DFT results

Formula & Space group & Case & Functional & Result \\
\hline
HfZrC2 & P3m1 & Sc substituting for Zr (site 2 of 3), 1 in 9 & r²SCAN+rVV10 & mean density of states in a window of roughly ±0.4 eV centred on EF 0.151 states/eV per atom \\
hexagonal ZrHfN₂ & P6̄m2, no. 187 & - & DFT-HSE06 & mean density of states in a window of roughly ±0.4 eV centred on EF 0.201 states/eV per atom \\
CuGeAsS & R3m & Si substituting for Ge, 1 in 13 & DFT-r2SCAN & mean density of states in a window of roughly ±0.4 eV centred on EF 0.091 states/eV per atom \\
FeGe2 & I4/mcm & Na substituting for Ge, 1 in 16 & r²SCAN+rVV10 & mean density of states in a window of roughly ±0.4 eV centred on EF 0.423 states/eV per atom; electron spin polarization in an energy window around EF -13.46 %; net spin magnetization integrated over the cell 14.09 μB; largest atomic spin magnetic moment 2.209 μB \\